r2SCAN+rVV10 predicts that a β-Ga2O3 film (C2/m phase, (001) orientation, free-standing, 6 cation layers) (2×1 slab with HF adsorbed on both sides, 4 per 37 Å² on each, indexed to a 12.2 × 3.0 × 5.8 Å cell) (remark: not checked against measurements) has an average net cation charge from Bader analysis in cation layer 1 from the surface, mean of both surfaces of 2.00 e, an average net cation charge from Bader analysis in cation layer 2 from the surface, mean of both surfaces of 1.95 e and an average net cation charge from Bader analysis in cation layer 3 from the surface, mean of both surfaces of 1.95 e. LDA predicts that polar orthorhombic (Pca21) HfO2 with In on 6.25% of the cation sites and Ta on 6.25% of the cation sites (stress-free, one quasi-random Hf28In2Ta2O64 cell, uniform polarization reversal with the polar and spacer layers swapping roles) (remark: the same calculation in r2SCAN+rVV10 missed its lab check; real films switch at far lower fields) has a homogeneous-switching coercive field from the path's steepest slope, forward of 19.3 MV/cm and an intrinsic Ec from the steepest slope of the path (backward) of 18.7 MV/cm.